Q: What does DFT (LDA) give for a (10-10) slab of Fe$_7$Co$_2$ intermetallic (P-3m1, no. 164) (film 6.9 angstroms in thickness) (remark: doubtful: it includes the strain energy of another functional's geometry)?
A: The surface energy is 3.79 J/m².

Q: What does HSEsol give for the (110) surface of Co3Pt5 (P4/mmm) (5.7 Å film)?
A: The calculated band gap is 0.00 eV.

Q: What does HISS+SOC give for the (010) surface of Li3TaO4 (C2/m) (7.6 Å film) (remark: doubtful: it includes the strain energy of another functional's geometry)?
A: The surface energy is 1.64 J/m².

Task: estimate the DFT (LDA) result for a (11-20) slab of PdAg$_5$Sn$_2$ intermetallic (P3m1, no. 156) (film 4.6 angstroms in thickness).
Answer: density of states within about 0.2 eV of the Fermi level 0.350 states/eV per atom

Q: What does MN12-L give for substitutional ruthenium on the niobium site (RuNb) in 1T-niobium disulfide (1 out of 9)?
A: The density of states within about 0.4 eV of the Fermi level is 0.397 states/eV per atom.

Task: estimate the DFT-PBEsol result for a neutral vacancy on the lanthanum sublattice (VLa) in La$_2$Ir$_3$Ga intermetallic (R-3m, no. 166) (24-atom host supercell, chemical potentials taken from the elemental phases).
Answer: formation energy 2.62 eV

Q: What does DFT-r2SCAN give for ZrHf$_3$C$_2$S$_2$ (P3m1, no. 156)?
A: The lattice constant a is 3.387 Å and the lattice constant c is 12.04 Å.

Q: What does r2SCAN+D3(BJ) give for a nanosheet of IrPS$_3$Se (C2/m, no. 12) (number of layers: 1)?
A: The cleavage energy is 0.34 J/m².

Task: estimate the DFT-PBEsol result for a (110)-oriented film of SrLa$_4$Ag$_5$ intermetallic (about 8 Å thick, with gold in place of the outermost silver).
Answer: density of states within about 0.2 eV of the Fermi level 0.989 states/eV per atom

Task: estimate the DFT-r2SCAN result for Ti substituting for Si in Mg2SiO4 (Cmc21) (1 in 10).
Answer: substitution energy -1.20 eV

Task: estimate the DFT (LDA) result for the (100) surface of CdHgOSe (Pca21) (16.7 Å film) (remark: doubtful: it includes the strain energy of another functional's geometry).
Answer: surface energy 0.50 J/m²

Q: What does N12 give for ordered LaSe$_{1.5}$S$_{0.5}$ (Imm2, no. 44) (remark: doubtful)?
A: The mean electron effective mass is 1.06 electron masses.

Q: What does DFT-PBEsol give for a neutral Pt vacancy in a sheet of Pt3NiO8 (36-atom cell)?
A: The height between the outermost atoms is 2.122 Å, the mean outward shift of the defect site's first shell of neighbours is 0.213 Å and the largest shift of a host atom is 0.240 Å.

Task: estimate the DFT (LDA) result for a sheet of Pb2CdO2I2 (C2/m) (2 layers).
Answer: hole mass (harmonic mean over directions) 1.032 m_e

Q: What does MACE-MPA-0 (machine-learned potential) give for Y$_2$FeAl$_2$Ga$_4$ intermetallic (I4/mmm, no. 139)?
A: The formation energy is -0.50 eV per atom.

Task: estimate the HSE12 result for the (001) surface of V2TiO5 (Cmcm) (14.6 Å film).
Answer: electron affinity 2.66 eV

Q: What does DFT-PBEsol give for a neutral titanium-on-niobium antisite (TiNb) in titanium niobium gallium carbide TiNbGaC (P-6m2, no. 187) (32-atom host supercell, chemical potentials taken from the elemental phases)?
A: The formation energy is -0.38 eV.

Task: estimate the DFT-HSE06 result for RhAsTe (Pca2$_1$, no. 29).
Answer: volume 19.5 Å³ per atom

Task: estimate the r2SCAN+D3(BJ)-ATM result for A15 Mo3Sn (Pm-3n).
Answer: density of states within about 0.4 eV of the Fermi level 0.559 states/eV per atom

Q: What does r2SCAN+SOC give for substitutional phosphorus on the boron site (PB) in β-tungsten monoboride (Cmcm, no. 63) (7.14% P doping)?
A: The density of states within about 0.4 eV of the Fermi level is 0.361 states/eV per atom.

Q: What does DFT-HSE06 give for aluminum diboride (P6/mmm, no. 191)?
A: The density of states within about 0.4 eV of the Fermi level is 0.110 states/eV per atom.

Q: What does MS-PBEl give for the barium indium rhenium oxide Ba$_2$InReO$_6$ (Fm-3m, no. 225)?
A: The density of states within about 0.4 eV of the Fermi level is 0.325 states/eV per atom, the spin polarisation near the Fermi level is 98.70 % and the largest spin moment on one atom is 1.540 μB.

Task: estimate the DFT-HSE06 result for Ta4GaAlC2 (P-6m2).
Answer: density of states within about 0.2 eV of the Fermi level 0.286 states/eV per atom

Task: estimate the DFT-r2SCAN result for MgCd2ZnTe2S2 (Cmm2).
Answer: mean electron effective mass 0.16 electron masses

Q: What does HISS give for substitutional lithium on the copper site (LiCu) in Ni$_2$CuBi$_4$ intermetallic (P2$_1$/m, no. 11) (1 out of 4)?
A: The density of states within about 0.4 eV of the Fermi level is 0.277 states/eV per atom.

Q: What does DFT-PBEsol give for a (010) slab of Ta$_3$W$_2$Mo$_2$ intermetallic (P-1, no. 2) (film 6.0 angstroms in thickness) (remark: doubtful: a label or description may not fit the structure that was computed)?
A: The work function is 4.46 eV.

Task: estimate the DFT-HSE06 result for substitutional gallium on the tantalum site (GaTa) in LiNbO3-type lithium tantalate (12.5% Ga doping).
Answer: lattice constant a 5.116 Å, lattice constant c 13.88 Å, mean distance from the doped site to its 6 nearest neighbours 1.969 Å and change in volume per atom -0.228 %

Q: What does DFT-PBEsol give for a neutral vacancy on the molybdenum sublattice (VMo) (next to 4 Al, 2 Cu and 8 Mo) in Mo$_5$CuAl$_2$ intermetallic (P-4m2, no. 115) (32 atoms per supercell)?
A: The density of states within about 0.4 eV of the Fermi level is 0.641 states/eV per atom.

Q: What does DFT-PBEsol give for a neutral tin-on-silicon antisite (SnSi) (site 7 of 7) in Sn$_8$Si$_7$C (P1, no. 1) (32-atom host supercell, chemical potentials taken from the elemental phases)?
A: The formation energy is 0.25 eV.

Task: estimate the mBEEF result for a neutral lithium interstitial (Li$_{\mathrm{i}}$) in sodium nickel hydride Na$_2$NiH$_4$ (I4/mmm, no. 139) (35 atoms per supercell).
Answer: density of states within about 0.4 eV of the Fermi level 0.166 states/eV per atom

Task: estimate the DFT (LDA) result for the niobium molybdenum silicide Nb$_3$Mo$_3$Si$_2$ (R32, no. 155).
Answer: density of states within about 0.4 eV of the Fermi level 0.462 states/eV per atom

Task: estimate the DFT-HSE06 result for ordered Mg$_{0.75}$Zn$_{0.25}$O (Cm, no. 8).
Answer: shortest distance between two atoms 1.964 Å